formula  space group  system  theory  remark  result
perovskite BaZrO3 with 1 Ce for Zr in 8 formula units  -  stress-free, space group R-3  r2SCAN+rVV10  not checked against measurements  maximum displacement d_max of O from its ideal site 0.31 Å
F-adsorbed W(100) (θ = 7.5 F/nm², initially adsorbate-free surface)  -  0.80 nm^2 surface supercell  r2SCAN+rVV10  r2SCAN+rVV10's magnetism here may be an artefact  mean atoms-in-molecules (AIM) charge by Bader partitioning for added F with W coordination number 1 -0.64 e; r(F-W), average bond length for added F atoms bonded to 1 W 1.864 Å
the aqueous cleavage of the Ge-Ge bond of GeH2(GeH3)-GeH3 (a cluster model of germanium) by OH⁻  -  no further explicit waters, etchant at 1 mol/L, an alternative to the lowest path found, direct path with no adduct  PBE0-D3(BJ)/SMD//B3LYP-D4  this method missed its lab check; with so few waters the barrier may be far off; ωB97M-V's barriers for Ge and SiGe are far above those from measured etch rates  free energy of activation ΔG_act (25 °C, max. rise from reactants or any prior minimum) 68.7 kJ/mol
amorphous SiO₂ surface carrying 4.1 × 10¹⁴ OH/cm²  -  loss peak (mostly the O-H stretch of hydrogen-bonded OH bonded to Si) in the infrared difference spectrum (after less before, reacting groups only, field normal to the surface, 20 cm-1 line width) of the step O-H* + O-MoOCl3* → (O)2MoOCl2* + HCl (earlier: MoOCl4 binds at O-H and loses Cl as HCl), supercell cross-section 1.5 nm²  r2SCAN+rVV10  not checked against measurements; one small patch, and a learned potential made the glass; the product may have lower forms  infrared (IR) absorption intensity lost per simulation cell, as for one line of the same height 140 km/mol
4H-silicon carbide  -  point defect S_{C}, 4H polytype, charge +1, spin 1/2, on the hexagonal site of C, about Cs symmetry, nucleus: Si with 4 C at 1.88 to 1.89 Å, 2.71 Å from the atom with the most spin, mean of 2 alike  PBEsol on HSE06 geometries  rough, as it's sensitive to the k-mesh; the isotropic part lacks core polarization  isotropic hyperfine constant a(²⁹Si) -20.6 MHz; anisotropic HF interaction constant b for ²⁹Si (defined by A∥ = a + 2b) -1.42 MHz
anatase TiO2 with 1 Bi for Ti and 1 interstitial H in 16 formula units  -  lowest arrangement found, stress-free, space group Pm  r2SCAN+rVV10  not checked against measurements  CN_eff(Bi) 5.8; maximum displacement d_max of Bi from its ideal site 0.08 Å; maximum displacement d_max of O from its ideal site 0.61 Å; average length of the bonds to hydrogen 0.972 Å; d_min of H bonds 0.972 Å; CN_eff(H) 1
wurtzite AlN co-doped with Ca (8.33% of cation sites) and Ti (8.33% of cation sites)  -  ε = +1% (biaxial), (0001) film, Al₄₀Ca₄Ti₄N₄₈ SQS supercell, collective wurtzite-to-wurtzite inversion via the layered-hexagonal geometry  r2SCAN+rVV10  -  mean anion–cation relative displacement 1.109 Å; average dynamical charge per anion along the switching path -3.05 e
W6 cluster adsorbed on monolayer WS₂  -  lowest-energy structure found, unreacted with the surface  rev-vdW-DF2  the same calculation in r2SCAN+rVV10 missed its lab check; the intact adatom is only metastable  −E_form per atom of the adsorbed cluster, relative to isolated adatoms (positive = stable) 4.00 eV
C adatom on Mo(110) already carrying 6.2 I atoms/nm²  -  cell cross-section 1.12 nm^2  rev-vdW-DF2  -  total net Bader charge summed over the adsorbate atoms -1.31 e; change in work function due to adsorption -0.01 eV; highest-frequency harmonic mode of the adsorbate 788 cm-1
breaking of the Si-N bond by H₂PO₄⁻(aq) in SiN_x modeled as the cluster Si(NH₂)₂(OH)-NH₂  -  3 additional explicit water molecules, 1 M etchant, associative mechanism  ωB97M-V/C-PCM//B3LYP-D4  this method missed its lab check; ωB97M-V's Si-N barriers are far below those from measured etch rates  free energy of activation ΔG_act (25 °C, max. rise from reactants or any prior minimum) 38.0 kJ/mol; log10(k_Eyring/s⁻¹) per bond at 25 °C with 1 mol/L etchant 6.1
Ag atom inserted into amorphous HfO₂  -  mean of per-cell minimum-energy sites  r2SCAN+rVV10 on r2SCAN geometries  not checked against measurements; a learned potential made the glass; an electronic state is unsure  transition level ε(+1/-1) measured from the VBM 3.18 eV
gold  No. 225  dissolved Al  DFT (r2SCAN)  this method missed its lab check on differences between solutes  equilibrium vacancy-mechanism diffusion activation energy Q, measured from its lowest-energy site 0.70 eV
a 4-atom Nb cluster on graphene  -  lowest form found, unreacted with the surface  DFT (PBEsol)  the same calculation in r2SCAN+rVV10 missed its lab check; the program warned about an electronic state  Eb = (E_slab + n E_atom − E_cluster/slab)/n 4.71 eV
monoclinic zirconia  No. 14  Si_{Zr}-Hf_{Zr} associate, charge -1, spin 1/2, about C1 symmetry, nucleus: Zr with 7 O at 2.03 to 2.31 Å, 2.93 Å from the atom with the most spin  DD-PBE0 on HSE06 geometries  -  CQ(⁹¹Zr) -24.4 MHz; Voronoi spin population of the atom 0.002 electrons
amorphous In-Zn oxide (In:Zn = 1:1)  -  O atom (bonded to 3 In and 1 Zn; to 4 In without the defect; 2.15 Å from the defect) at an O vacancy (charge +2; the missing O was bonded to 3 In and 1 Zn; nearest metals Zn at 1.8 Å, In at 2.5 Å, In at 2.7 Å, In at 2.7 Å and Zn at 3.0 Å)  HSE06 on r2SCAN geometries  such values missed their lab check; a learned potential made the glass; includes a lasting rearrangement of the glass; the sign means little, as η is near 1  ¹⁷O NMR quadrupolar coupling parameter C_Q 1.24 MHz
reaction 1/4 [Al(N(CH3)2)3]2(g) + Cu(P(CH3)3)Cp(g) → Cu(s) + 1/2 Al(N(CH3)2)2Cp(g) + 1/2 CpH(g) + P(CH3)3(g) + 1/2 CH3NCH2(g)  -  -  r2SCAN+rVV10//rev-vdW-DF2  this method missed its lab check, putting depositions too far uphill  reaction energy (electronic) 0.94 eV; ΔG at 200 °C with each gas at 1 bar -0.09 eV; ΔG at 300 °C with each gas at 1 bar -0.29 eV; ΔG at 400 °C with each gas at 1 bar -0.47 eV
BAs (F-43m) with Sn on 6.25% of the B sites (2.3×10²¹ cm⁻³)  -  periodic array of neutral dopants, at the undoped r2SCAN lattice, no spin-orbit coupling  HSE06 on r2SCAN geometries  this method missed its lab check; the Fermi level is uncertain  Fermi level relative to the valence band maximum 1.993 eV
TiN(111), with a full layer of O in the places of the next N, and H on one O in three  -  reaction O-H* + TiCl4 → O-TiCl3* + HCl (first ligand exchange), periodic surface cell, 0.93 nm²  rev-vdW-DF2//r2SCAN+rVV10  not checked against measurements; a structure isn't fully relaxed  reaction energy ΔE, separated reactants → separated products -0.20 eV; E_des (product) 0.38 eV
gaseous SnCl2(NMe2)2  -  name: dichlorobis(dimethylamido)tin  G0W0@ωB97X-D3(BJ)//ωB97X-D3(BJ)  not checked against measurements  binding energy of occupied level 14 counted down from the HOMO, degenerate levels counted once 16.2 eV; binding energy of occupied level 15 counted down from the HOMO, degenerate levels counted once 17.3 eV; binding energy of occupied level 16 counted down from the HOMO, degenerate levels counted once 20.3 eV; binding energy of occupied level 17 counted down from the HOMO, degenerate levels counted once 20.7 eV; binding energy of occupied level 18 counted down from the HOMO, degenerate levels counted once 23.2 eV; binding energy of occupied level 19 counted down from the HOMO, degenerate levels counted once 24.7 eV
Mn substituting for Mo at the tetragonal MoSi₂(110)/N-terminated TiN(111) coincidence interface  -  optimal segregation site, A = 0.71 nm² per solute, coincidence lattice of 4:9 surface meshes, azimuthal rotation 0.1°, TiN strained by 0.9% and 0.6%  DFT (r2SCAN)  an idealized interface, with no sites tried inside the TiN  distance between the manganese solute and its closest nitrogen neighbor 2.08 Å; distance between the manganese solute and its closest silicon neighbor 2.41 Å; distance between the manganese solute and its closest titanium neighbor 2.73 Å; distance between the manganese solute and its closest molybdenum neighbor 2.80 Å; Mn solute charge from Bader analysis 0.88 e; Hirshfeld magnetic moment on the Mn solute atom 3.33 μB
amorphous In-Ga oxide (In:Ga = 1:1)  -  O atom (bonded to 3 Ga; 3.20 Å from the defect) at interstitial H (charge +1; as a hydroxyl; nearest metals Ga at 2.4 Å, Ga at 2.7 Å, In at 2.8 Å, In at 2.8 Å and In at 2.8 Å)  DFT (r2SCAN)  not checked against measurements; a learned potential made the glass; without the cell's charged background, about 0.2 eV higher per unit of positive charge; with the core hole its sign may differ  O 1s BE shift (initial state only) vs. mean O BE of the defect-free film 0.39 eV; ΔEB(O 1s, initial state) with respect to the same site in the defect-free cell -0.01 eV
gaseous Sb(SMe)3⁺  -  doublet, cation of: tris(methanethiolato)antimony  ωB97X-D3(BJ)  -  Hirshfeld charge q(Sb) 0.45 e; least positive Hirshfeld charge on one methanethiolato ligand 0.09 e; most positive Hirshfeld charge on one methanethiolato ligand 0.24 e; unpaired spin population on antimony from Hirshfeld analysis 0.00; lowest Hirshfeld spin population on one methanethiolato ligand -0.01; highest Hirshfeld spin population on one methanethiolato ligand 0.51
beta-Ga2O3  C2/m  N on O's site next to a vacancy of Ga, on the Ga site with 4 O neighbours at a mean 1.84 Å and the O site with 3 Ga neighbours at a mean 1.87 Å, net spin 2 μB at charge 0 and 1 μB at charge -1  HISS  one charge is never the lowest (negative U); such values missed their lab check  energy released on relaxing charge state 0 from the equilibrium geometry of charge state -1 to its own 1.79 eV; electron–phonon coupling strength (Huang–Rhys factor) in charge state 0, from the geometry of charge state -1 65; effective phonon energy ħΩ in charge state 0, along the 0/-1 configuration coordinate 24 meV; energy released on relaxing charge state -1 from the equilibrium geometry of charge state 0 to its own 1.79 eV; electron–phonon coupling strength (Huang–Rhys factor) in charge state -1, from the geometry of charge state 0 57; effective phonon energy ħΩ in charge state -1, along the 0/-1 configuration coordinate 28 meV
Ga-Zn-O in the amorphous phase (Ga:Zn at. ratio 1:2)  -  Zn atom (neighbours O at 1.93, 1.96 and 2.03 Å; H at 1.60 Å; nearest metal Zn at 2.91 Å; 1.6 Å from the defect) at an O vacancy holding two H (charge 0; as two H on metals; the missing O was bonded to 4 Zn; nearest metals Zn at 1.6 Å, Zn at 1.8 Å, Zn at 2.3 Å, Zn at 2.6 Å and Zn at 3.4 Å)  DFT (r2SCAN)  not checked against measurements; a learned potential made the glass; with the core hole its sign may differ  Zn 1s BE shift (initial state only) vs. mean Zn BE of the defect-free film 0.51 eV; ΔEB(Zn 1s, initial state) with respect to the same site in the defect-free cell 0.60 eV
bare Ru(0001) surface  -  S atom (bonded to C, and to Ru of the surface) of intact adsorbed COS, adsorbed at an areal density of 0.99/nm²  RPBE ΔSCF on r2SCAN+rVV10 geometries  its lab check passed, but had no case like this; at best metastable, as a reacted form is lower  BE(S 2p3/2) relative to the Fermi edge with single-line experimental calibration 163.54 eV
diamond-cubic germanium  -  N_{Ge}-Ga_{Ge} associate, at the measured lattice, charge -1, spin 1/2, about C3v symmetry, nucleus: N with 3 Ge at 2.08 Å and 1 Ga at 2.14 Å, part of the defect, 2.08 Å from the atom with the most spin  hybrid DFT (HSE06)  the cell is far too small for this state; sensitive to the k-mesh  ¹⁴N principal hyperfine coupling constant (smallest in magnitude) 152 MHz; principal component of A(¹⁴N) with the second-largest magnitude 152 MHz; ¹⁴N HFC tensor principal value of greatest magnitude 155 MHz; core polarisation term of the ¹⁴N isotropic HFCC 3.90 MHz
iridium(111) carrying a quarter monolayer of oxygen in fcc hollows, (2×2)  -  band of the twist of CH2 bonded to C and Ir (mixed with the twist of CH2 bonded to two C; wag of CH2 bonded to C and Ir; one mode per cell) at the reacting site after the step Ru(EtCp)2 → C14H17Ru* + H* (Ru(EtCp)2 dissociates at a C-H bond of an ethyl's CH3), supercell cross-section 1.0 nm²  r2SCAN+rVV10  not checked against measurements; the product may have lower forms  absolute IR intensity A per cell (E-field perpendicular to the surface) 0.5 km/mol
rock-salt magnesium oxide  -  Hᵢ-N_{O} associate, charge -1, spin 1/2, about Cs symmetry, nucleus: Mg with 1 H at 1.88 Å and 6 O at 2.08 to 2.19 Å, 1.88 Å from the atom with the most spin, mean of 2 alike  PBEsol on HSE06 geometries  this charge is never the stable one; the isotropic part lacks core polarization  ²⁵Mg Fermi contact term a_iso 0.76 MHz; ²⁵Mg axial hyperfine parameter b (A∥ = a + 2b) -0.62 MHz
the aqueous cleavage of the Sn-O bond of Sn(OH)3-OSn(OH)3 (a cluster model of SnO2) by F⁻  -  3 further explicit waters, etchant at 1 mol/L, a path on which the metal first binds the new group  PBE0-D3(BJ)/SMD//B3LYP-D4  this method missed its lab check; the change with temperature is unreliable; the metal has fewer neighbors than in many solids, so may react far more easily than its film; the metal may hold too few waters; ωB97M-V's barriers on metals are below measured ones; forms with a further bridge, which can be much lower, were left out  log10(k_Eyring/s⁻¹) per bond at 80 °C with 1 mol/L etchant 6.4
amorphous In-Ga oxide (In:Ga = 3:1)  -  O atom (of a hydroxyl; neighbours In at 2.14 Å (which has 6 O), In at 2.24 Å (6 O); H at 0.982 Å; 0.98 Å from the defect) at interstitial H (charge -1; as a hydroxyl; nearest metals In at 2.6 Å, In at 2.6 Å, In at 2.7 Å, In at 2.7 Å and In at 3.1 Å)  r2SCAN ΔSCF  a learned potential made the glass; metals trap two of the electrons, and in HSE06 such forms are almost never as stable as charge +1; includes a lasting rearrangement of the glass; without the cell's charged background, about 0.2 eV higher per unit of positive charge  O 1s binding energy relative to the average for oxygen in the defect-free film 1.06 eV
breaking of the boron–oxygen bond of B(OH)₂–OSi(OH)₃, a molecular model of borosilicate glass, by the F⁻ anion in water  -  1 extra explicit H2O, etchant concentration 1 mol/L, stepwise via adduct  LC-ωPBE-D3(BJ)/SMD//B3LYP-D4  this method missed its lab check; the change with temperature is unreliable; with so few waters the barrier may be far off  log10(k_Eyring/s⁻¹) per bond at 80 °C with 1 mol/L etchant 0.4
bare GaAs(110)  -  O atom (bonded to Ru) of intact adsorbed RuO4, coverage 0.74 per nm²  HSE06 ΔSCF on r2SCAN+rVV10 geometries  not checked against measurements; partly dissociated, with a bond stretched by over 18%; a bond of the surface opens; less sure, as electrons probably drifted into a level that the hole pulls down  O 1s binding energy minus that of O bonded to Ru in gaseous RuO₄ -3.84 eV